{"formula": "neutral Co atom interacting with a neutral Sb atom in vacuum", "case": "lowest electronic state found, relative to the separate atoms", "xc": "scalar-relativistic Hartree-Fock", "remark": "not checked against measurements", "energy relative to the separated atoms at R = 0.7 Å [eV]": 651.6, "energy relative to the separated atoms at R = 0.8 Å [eV]": 403.6, "energy relative to the separated atoms at R = 0.9 Å [eV]": 258.0, "energy relative to the separated atoms at R = 1 Å [eV]": 166.9, "energy relative to the separated atoms at R = 1.1 Å [eV]": 107.9, "energy relative to the separated atoms at R = 1.2 Å [eV]": 70.42}
{"formula": "an isolated pair of neutral Hf and Au atoms", "case": "lowest electronic state found, relative to the separate atoms", "xc": "scalar-relativistic CCSD(T)", "remark": "not checked against measurements; lacks spin-orbit coupling, which matters here; less sure, as one determinant describes the pair poorly", "energy relative to the separated atoms at R = 1.5 Å [eV]": 28.83}
{"formula": "neutral Ne atom interacting with a neutral Ni atom in vacuum", "case": "lowest electronic state found, relative to the separate atoms", "xc": "scalar-relativistic CCSD(T)", "remark": "not checked against measurements", "energy relative to the separated atoms at R = 0.45 Å [eV]": 745.0, "energy relative to the separated atoms at R = 0.5 Å [eV]": 536.4, "energy relative to the separated atoms at R = 0.6 Å [eV]": 298.2, "energy relative to the separated atoms at R = 0.7 Å [eV]": 178.0, "energy relative to the separated atoms at R = 0.8 Å [eV]": 110.1, "energy relative to the separated atoms at R = 0.9 Å [eV]": 67.83}
{"formula": "neutral F atom interacting with a neutral Ta atom in vacuum", "case": "lowest electronic state found, relative to the separate atoms", "xc": "scalar-relativistic Hartree-Fock", "remark": "not checked against measurements; lacks spin-orbit coupling, which matters here", "energy relative to the separated atoms at R = 1.4 Å [eV]": 2.658, "energy relative to the separated atoms at R = 1.5 Å [eV]": -0.885}
{"formula": "an isolated pair of neutral I and Pt atoms", "case": "lowest electronic state found, relative to the separate atoms", "xc": "scalar-relativistic MP2", "remark": "not checked against measurements; less sure, as one determinant describes the pair poorly", "energy relative to the separated atoms at R = 0.6 Å [eV]": 2489.2}
{"formula": "neutral F atom interacting with a neutral Nb atom in vacuum", "case": "lowest electronic state found, relative to the separate atoms", "xc": "scalar-relativistic CCSD(T)", "remark": "not checked against measurements", "energy relative to the separated atoms at R = 1.3 Å [eV]": 4.958, "energy relative to the separated atoms at R = 1.4 Å [eV]": -0.001, "energy relative to the separated atoms at R = 1.5 Å [eV]": -2.964}
{"formula": "neutral Fe atom interacting with a neutral La atom in vacuum", "case": "lowest electronic state found, relative to the separate atoms", "xc": "scalar-relativistic r2SCAN", "remark": "not checked against measurements", "energy relative to the separated atoms at R = 0.7 Å [eV]": 659.5, "energy relative to the separated atoms at R = 0.8 Å [eV]": 388.0, "energy relative to the separated atoms at R = 0.9 Å [eV]": 226.1}
{"formula": "neutral Ca atom interacting with a neutral Sr atom in vacuum", "case": "lowest electronic state found, relative to the separate atoms", "xc": "scalar-relativistic LDA", "remark": "not checked against measurements", "energy relative to the separated atoms at R = 1.2 Å [eV]": 65.25, "energy relative to the separated atoms at R = 1.3 Å [eV]": 45.77, "energy relative to the separated atoms at R = 1.4 Å [eV]": 32.35, "energy relative to the separated atoms at R = 1.5 Å [eV]": 22.94, "energy relative to the separated atoms at R = 1.6 Å [eV]": 16.39, "energy relative to the separated atoms at R = 1.8 Å [eV]": 8.615}
{"formula": "an isolated pair of neutral Zr atoms", "case": "lowest electronic state found, relative to the separate atoms", "xc": "scalar-relativistic LDA", "remark": "not checked against measurements", "energy relative to the separated atoms at R = 0.8 Å [eV]": 486.1, "energy relative to the separated atoms at R = 0.9 Å [eV]": 304.8, "energy relative to the separated atoms at R = 1 Å [eV]": 191.7, "energy relative to the separated atoms at R = 1.1 Å [eV]": 119.8, "energy relative to the separated atoms at R = 1.2 Å [eV]": 74.89, "energy relative to the separated atoms at R = 1.3 Å [eV]": 45.60}
{"formula": "neutral Ar atom interacting with a neutral Ge atom in vacuum", "case": "lowest electronic state found, relative to the separate atoms", "xc": "scalar-relativistic MP2", "remark": "not checked against measurements", "energy relative to the separated atoms at R = 1.5 Å [eV]": 13.70, "energy relative to the separated atoms at R = 1.6 Å [eV]": 9.280, "energy relative to the separated atoms at R = 1.8 Å [eV]": 4.322, "energy relative to the separated atoms at R = 2 Å [eV]": 2.019, "energy relative to the separated atoms at R = 2.2 Å [eV]": 0.914, "energy relative to the separated atoms at R = 2.4 Å [eV]": 0.378}
{"formula": "neutral Fe atom interacting with a neutral Ni atom in vacuum", "case": "lowest electronic state found, relative to the separate atoms", "xc": "scalar-relativistic r2SCAN", "remark": "not checked against measurements", "energy relative to the separated atoms at R = 2 Å [eV]": -1.902}
{"formula": "an isolated pair of neutral Ag and Pb atoms", "case": "lowest electronic state found, relative to the separate atoms", "xc": "scalar-relativistic CCSD(T)", "remark": "not checked against measurements; lacks spin-orbit coupling, which matters here", "energy relative to the separated atoms at R = 1.2 Å [eV]": 141.1, "energy relative to the separated atoms at R = 1.3 Å [eV]": 91.41, "energy relative to the separated atoms at R = 1.4 Å [eV]": 58.83, "energy relative to the separated atoms at R = 1.5 Å [eV]": 37.74, "energy relative to the separated atoms at R = 1.6 Å [eV]": 24.05, "energy relative to the separated atoms at R = 1.8 Å [eV]": 9.008}